First-principles data

r²SCAN ΔSCF predicts that Zn on In's site in InGaZnO4 (P2/m) (Ga and Zn ordered in rows, charge -1, on the In site with 6 O at 2.15 to 2.21 Å, atom: Zn with 6 O at 2.09 to 2.22 Å, part of the defect) (remark: such values missed their lab check, which had only other elements) has a Zn 2p core-level shift relative to the perfect crystal of -0.33 eV, a Zn 2p BE shift due to initial-state effects, relative to the perfect lattice of -0.51 eV and a final-state term of the Zn 2p CLS (referenced to the defect-free bulk) of 0.18 eV.

RPBE//rev-vdW-DF2 predicts that the (311) facet of PtAl2 (Fm-3m) (outer planes as cut: Al/Pt/Al/Al at depths of 0.0/0.4/0.9/1.8 Å) (remark: not checked against measurements; the surface reconstructs far from this termination) has a vacuum work function of 4.16 eV.

r2SCAN meta-GGA predicts that an isolated [0001] nanowire with a diameter of 0.8 nm, made of Ru (P63/mmc) (periodic cell of 16 atoms, current parallel to the wire at 300 K, weighted by atomic-sphere projections) (remark: magnetic here, unlike the bulk, perhaps spuriously) has a G_undercoordinated/G_total (ballistic) of 85.0 %.

DLPNO-CCSD(T)/CBS//B3LYP-D4 plus ωB97M-V/SMD solvation predicts that F⁻-assisted hydrolysis of the Si–N bond in the silicon nitride cluster model Si(NH2)3-NH2 in aqueous solution (3 additional explicit H₂O, etchant at 1 mol L⁻¹, alternative pathway (associative) rather than the lowest found) (remark: this method missed its lab check; ωB97M-V's Si-N barriers are far below those from measured etch rates) has a maximum Gibbs energy rise from the reactants or any minimum to a later transition state at 25 °C of 109.9 kJ/mol.

r²SCAN+rVV10//rev-vdW-DF2 gives the ligand-dissociation step Co(CH3N(CH3)CH2CHN(CH3)CH3)* ⟶ Co* + CH3N(CH3)CH2CHN(CH3)CH3* at the Co(0001) surface (remark: the same calculation in rev-vdW-DF2 missed its lab check) an activation energy from the adsorbed reactant of 0.97 eV.

rev-vdW-DF2 predicts that PH3(ads) → PH2(ads) + H(ads) on RhAl(110) with mixed Al/Rh termination (remark: this method missed its lab check; the saddle is mainly another motion than the bond's breaking) has an activation energy from the adsorbed reactant of 0.15 eV and a transition-state energy referenced to the vapour-phase reactant of -1.44 eV.

r²SCAN + transition-state theory predicts that an O vacancy in amorphous In-Ga-Zn oxide (In:Ga:Zn = 3:1:1) (168-atom sample no. 8) (remark: a learned potential made the glass; not checked against measurements) has a diffusion activation energy of the defect (charge state +2, 100–400 °C) of 1.34 eV and a log10 D0 (cm²/s), q = +2, 100–400 °C of -2.4.

r2SCAN meta-GGA predicts that an In atom (bonded to 5 O at 2.09 to 2.21 Å) in non-crystalline In–Ga–Zn oxide with [In]:[Ga]:[Zn] = 1:1:2 (undefected host, quenched structure no. 6) (remark: such values missed their lab check, which had only other elements; a learned potential made the glass) has a ¹¹⁵In quadrupolar coupling constant C_Q of 215 MHz and a quadrupole asymmetry parameter η of 0.65.

optB88-vdW//rev-vdW-DF2 gives the reaction Mo(PF2)(PF3)3* → Mo(PF2)(PF3)2* + PF3* on Mo(110) (remark: this method puts whole depositions too far uphill) a reaction energy relative to isolated adsorbed species, without coadsorbate interactions of -0.21 eV.

CCSD(T)//ωB97X-D3(BJ) predicts that dissociative electron ionisation of an isolated PbF2 molecule into PbF⁺, atomic fluorine and 2 outgoing electrons (remark: not checked against measurements) has a minimum energy thermochemically required for the reaction at 0 K of 11.97 eV.

one-shot HSE06 on r²SCAN+rVV10 orbitals and geometries predicts that an M-phase (P21/c) Hf0.5Zr0.5O2 (001) film with 6 layers of metal ions and vacuum on both sides (cations ordered in alternating Hf and Zr planes, 1 NH3 per surface, in-plane cell area 27 Å²) (remark: this method missed its lab check; sensitive to the arrangement of H; the k-mesh can miss a band edge) has a bulk-referenced ionization potential on the side with the higher vacuum level of 7.32 eV and an ionisation energy from the bulk band edge (face with the lower vacuum level) of 7.16 eV.

PBEsol ΔSCF on r²SCAN+rVV10 geometries predicts that an Al atom (bonded to 3 C, and to 3 O of the surface) of intact adsorbed AlMe3 on clean (0001) face of Al2O3 in the alpha phase (0.73 nm⁻² coverage) (remark: its lab check passed, but had no case like this; at best metastable, as a reacted form is lower) has an Al 2p3/2 relative binding energy (substrate line set to zero) of 1.15 eV.